Calculations on Ga3YN4 in Cm, #8 with evGW0 from r2SCAN yield a smallest direct gap from eigenvalue self-consistent GW0 of 3.02 eV. With r2SCAN+rVV10, we obtain for the (103) Pd5Ni4 surface in Immm, #71 a surface energy of 1.93 J/m2. With r2SCAN+rVV10 with the gap of HSE06, with independent particles, we obtain for Ag2HgSiSe3S in Cm a n_max at 1550 nm of 2.92. Calculations on As2S5 in Fdd2 with r2SCAN+rVV10 yield a volume of 27.5 A^3/atom. With DFT (r2SCAN), we obtain for OsScHo in Pnma, #62 a bulk elastic modulus of 108 GPa. Calculations on the (010) AgCa surface in Cmcm, #63 with r2SCAN+rVV10 yield a WF of 2.77 eV. Calculations on the (010) Sc5SiSe5 surface in C2/m, #12 with DFT (r2SCAN) yield a surface energy of 0.54 J/m2. Calculations on the (21-30) Ga2Fe6B surface in P-62m, #189 with DFT (r2SCAN) yield a surface energy of 2.03 J/m2.